First-principles data

crystal  space group  case  theory  remark  result  experimental value
GaB5P3As3  P3m1  Pb substituting for B (site 3 of 5), 1 in 15  r²SCAN  -  energy of substitution 3.46 eV  -
InGa2As2Bi  P3m1  (11-20) slab, 6.4 Å film  PBE  -  calculated lowest direct bandgap 0.326 eV  -
AlGa2PAs2  Imm2  neutral Ga antisite on the Al site, 30-atom cell, from the pure elements  r²SCAN  doubtful: it includes the strain energy of another functional's geometry  defect formation energy 0.42 eV  -
InCu2ScO4  C2/m  -  PBEsol  without LO-TO splitting  highest-frequency Γ mode without LO–TO splitting 676 1/cm  -
Sc5AlN6  C2/m  (100) surface, 6.7 Å film  PBE  -  electron affinity 2.79 eV  -
GaIn2As2Sb  P3m1  neutral In-site vacancy (next to 3 As and 1 Sb), 24-atom cell, from the pure elements  revPBE  doubtful: it includes the strain energy of another functional's geometry  defect formation energy 1.83 eV  -
ZrCl4  P2/c  -  r²SCAN  doubtful  harmonic mean of the directional hole effective masses 1.815 m0  -
GaIn3As2Sb2  Cm  -  PET-MAD-S 1.6 (machine-learned potential)  without LO-TO splitting  highest-frequency Γ mode without LO–TO splitting 236 1/cm  -
GeSi2O6  C2  -  PBEsol  -  ΔHf -2.48 eV per atom  -
BiTeF  P6_3mc  -  rVV10  -  calculated largest energy gap near the Fermi level 0.875 eV; calculated highest occupied to lowest unoccupied eigenvalue gap 0.875 eV  -
TiNbSi4  Amm2  (010) surface, 7.1 Å film  PBEsol  -  calculated VBM–CBM gap 0.00 eV  -
Zr4Sc2GaTe2  Amm2  -  PW91  doubtful: it includes the strain energy of another functional's geometry  ΔE_mix vs. P-62m Sc6GaTe2 and P-62m Zr6GaTe2 -18.87 meV atom⁻¹  -
4H-silicon carbide  P6_3mc  (10-10) slab, 8.0 Å film, hydrogen-capped  PBE0@PBE  -  VBM depth below vacuum 6.01 eV  -
Sn3ZrO8  I-42m  -  PBE0  -  calculated VBM–CBM gap 4.21 eV  -
In4BrCl3  Cm  -  r²SCAN  -  ΔHf -0.94 eV per atom  -
ZrHfSiN4  I2_12_12_1  -  AM05  -  electron effective mass m* 0.53 m0  -
orthorhombic Ag2SO4  Fddd  (001) surface, 15.3 Å film  LDA  doubtful: it includes the strain energy of another functional's geometry  surface energy σ 0.67 J/m²  -
Ni3PtSi4  Pm  Co incorporated on the Ni sublattice (site 2 of 3), under -1.2% of biaxial strain in the (010) plane (on the ordered crystal's own axes), 8.33% Co  RPBE  -  DOS near EF (about ±0.4 eV) 0.301 states/eV per atom  -
GeBiSbTe4  -  neutral Ge antisite on the Te site (next to 3 Bi and 3 Sb) in a sheet, 28-atom cell  PBEsol  -  calculated largest energy gap near the Fermi level 0.368 eV; calculated highest occupied to lowest unoccupied eigenvalue gap 0.000 eV  -
wurtzite gallium nitride  -  (10-10) slab, 11.2 Å film  PBEsol  -  VBM depth below vacuum 5.75 eV  GaN (P63mc): ionisation energy = 7.5 eV (p-type; sum of electron affinity and band gap)
AlGaPN  Pmm2  neutral Ga antisite on the P site, 32-atom cell  r²SCAN  -  DOS near EF (about ±0.4 eV) 0.145 states/eV per atom  -
ZrLu  Cm  -  PBEsol  -  ΔHf 0.03 eV per atom  -
ZrNCl  R-3m  -  r²SCAN  -  electron effective mass m* 0.81 m0  -
NiZrSi2  Pmn2_1  -  LDA  doubtful: it includes the strain energy of another functional's geometry  ΔHf -0.67 eV per atom  -